a-GaZnO (Ga:Zn = 1:2), O atom (bonded to 1 Ga and 2 Zn; 2.66 Å from the defect) at interstitial H (charge +1; as a hydroxyl; nearest metals Zn at 2.5 Å, Ga at 2.5 Å, Zn at 2.6 Å, Zn at 2.9 Å and Zn at 3.1 Å) by DFT (r2SCAN) (remark: such values missed their lab check; a learned potential made the glass) -> NQCC C_Q for ¹⁷O 5.36 MHz, quadrupole asymmetry parameter η 0.42
a-InGaZnO (In:Ga:Zn = 3:2:1), O atom (bonded to 2 Ga and 1 Zn; 2.81 Å from the defect) at an O vacancy holding one H (charge -1; as H on metal; the missing O was bonded to 2 In, 1 Ga and 1 Zn; nearest metals Ga at 1.9 Å, Zn at 2.1 Å, In at 2.2 Å, In at 2.4 Å and In at 3.6 Å) by LAK on r2SCAN geometries (remark: such values missed their lab check; a learned potential made the glass; it may ionize in a larger cell; metals trap two of the electrons, and in HSE06 such forms are almost never as stable as charge +1) -> NQCC C_Q for ¹⁷O 5.60 MHz
amorphous In-Ga oxide (In:Ga = 3:1), O atom (bonded to 4 In; to 3 In without the defect; 3.65 Å from the defect) at an O vacancy (charge +2; the missing O was bonded to 3 In and 1 Ga; nearest metals In at 2.0 Å, In at 2.0 Å, Ga at 2.2 Å, In at 2.6 Å and Ga at 3.7 Å) by LAK on r2SCAN geometries (remark: such values missed their lab check; a learned potential made the glass; the sign means little, as η is near 1) -> NQCC C_Q for ¹⁷O 1.60 MHz
a-InGaZnO (In:Ga:Zn = 4:1:1), O atom (bonded to 2 In, 1 Ga and 1 Zn; 3.18 Å from the defect) at interstitial H (charge -1; as a hydroxyl; nearest metals In at 2.6 Å, In at 2.6 Å, In at 2.7 Å, Ga at 3.1 Å and In at 3.1 Å) by DFT (r2SCAN) (remark: such values missed their lab check; a learned potential made the glass; metals trap two of the electrons, and in HSE06 such forms are almost never as stable as charge +1; includes a lasting rearrangement of the glass; the sign means little, as η is near 1) -> NQCC C_Q for ¹⁷O -2.19 MHz, quadrupole asymmetry parameter η 0.94
a-InGaO (In:Ga = 2:1), O atom (bonded to 3 In and 1 Ga; 3.55 Å from the defect) at interstitial H (charge -1; as a hydroxyl; nearest metals In at 2.4 Å, In at 2.5 Å, In at 2.5 Å, In at 2.9 Å and Ga at 3.2 Å) by HSE06 on r2SCAN geometries (remark: such values missed their lab check; a learned potential made the glass; it may ionize in a larger cell; metals trap two of the electrons, and in HSE06 such forms are almost never as stable as charge +1; includes a lasting rearrangement of the glass) -> NQCC C_Q for ¹⁷O 3.07 MHz
a-InGaO (In:Ga = 1:2), O atom (bonded to 2 In and 2 Ga; to 2 In and 1 Ga without the defect; 2.38 Å from the defect) at an O vacancy holding one H (charge -1; as H on metal; the missing O was bonded to 1 In and 2 Ga; nearest metals Ga at 1.5 Å, In at 1.6 Å, Ga at 2.3 Å, Ga at 3.3 Å and In at 3.4 Å) by HSE06 on r2SCAN geometries (remark: such values missed their lab check; a learned potential made the glass; metals trap two of the electrons, and in HSE06 such forms are almost never as stable as charge +1) -> NQCC C_Q for ¹⁷O -2.96 MHz
a-GaZnO (Ga:Zn = 1:5), O atom (bonded to 2 Ga and 1 Zn; 3.49 Å from the defect) at an O vacancy holding one H (charge -1; as H on metal; the missing O was bonded to 1 Ga and 3 Zn; nearest metals Zn at 1.6 Å, Zn at 2.2 Å, Zn at 2.2 Å, Ga at 2.3 Å and Zn at 3.3 Å) by DFT (r2SCAN) (remark: such values missed their lab check; a learned potential made the glass; it may ionize in a larger cell; metals trap two of the electrons, and in HSE06 such forms are almost never as stable as charge +1) -> NQCC C_Q for ¹⁷O 4.62 MHz, quadrupole asymmetry parameter η 0.17
a-InGaZnO (In:Ga:Zn = 2:3:1), O atom (bonded to 1 In and 2 Ga at 1.82 to 2.26 Å) (the lower in coupling of 2 such), sample 3, generated by quenching, no defect introduced by LAK on r2SCAN geometries (remark: such values missed their lab check; a learned potential made the glass) -> NQCC C_Q for ¹⁷O 4.54 MHz